When cation–anion codoped Pca2₁ HfO2 (V on 12.5% of cation sites, N on 6.25% of anion sites) (0 GPa, Hf28V4O60N4 quasirandom supercell, single configuration) is calculated with r2SCAN+rVV10, the mean net Bader charge of V is 2.20 e, the mean net Bader charge of Hf is 2.72 e, the mean net Bader charge of O is -1.34 e and the mean net Bader charge of N is -1.22 e.

When P21/c-phase Hf0.5Zr0.5O2 with 6.25% of the cation sites taken by V and 3.12% of the anion sites taken by N (0 GPa, Hf15Zr15V2O62N2 quasirandom supercell, single configuration) is calculated with r2SCAN+rVV10, the mean net Bader charge of V is 2.16 e, the mean net Bader charge of Hf is 2.72 e, the mean net Bader charge of Zr is 2.68 e, the mean net Bader charge of O is -1.34 e and the mean net Bader charge of N is -1.13 e.

We ran r2SCAN on cubic vanadium(IV) carbide (VC) (Fm-3m) (remark: run without spin, though r2SCAN would give the crystal moments) and found that its mean Bader charge on vanadium is 1.58 e and its mean Bader charge on carbon is -1.58 e.

We ran r2SCAN on a random bcc W0.5V0.5 alloy and found that its mean Bader charge per V atom is 0.57 e and its mean Bader charge per W atom is -0.58 e.

When vanadium- and nitrogen-doped tetragonal HfO2 (space group P42/nmc) with V on 6.25% of the cation sites and N on 3.12% of the anion sites (0 GPa, Hf30V2O62N2 quasirandom supercell, single configuration) is calculated with r2SCAN+rVV10, the mean net Bader charge of V is 2.22 e, the mean net Bader charge of Hf is 2.73 e, the mean net Bader charge of O is -1.35 e and the mean net Bader charge of N is -1.35 e.